Formula; Symmetry; System; Functional; Result
Ag2CdZrO4 (silver cadmium zirconium oxide); I-4; -; r2SCAN; mean atomic volume 16.5 Å³/atom
CGe2Si5; I-42m; +2.25% [110]/[001] shear strain; evGW0@r2SCAN; computed energy gap 0.77 eV
L12 Pt3Al; -; +1.6% biaxial (110) strain at constant perpendicular cell length; r2SCAN+SOC; computed energy gap 0.00 eV
LuHAt2; P63/mmc; -; rVV10; "second-order elastic constant C33 39.89 GPa; second-order elastic constant C44 6.67 GPa; polycrystalline Poisson's ratio ν (Hill average) 0.290"
Hf5Ag; P4/mmm; -; MS2; formation energy from the elements -0.02 eV/atom
Cu2Ga4As2SeS3; C2; -; r2SCAN; "harmonic mean of the directional hole effective masses 0.229 m_0; largest normal-mode wavenumber at the simulation cell's Brillouin-zone center 339.1 cm⁻¹; E_mix (ref. CuGa2AsSe2 and CuGa2AsS2, both I-4m2) 0.749 meV atom⁻¹"
L10 MnPd; -; -1.5% uniaxial deformation along [110]; TM; magnetic moment per atom 0.00 Bohr magnetons per atom
SrPbSO6; P312; -; HSE06; CBM effective mass 0.46 m_0